Simulation summary

PBEsol run on Hf4CN3 [C2/m, no. 12], (010) facet, t_film = 6.4 Å finished: WF = 3.47 eV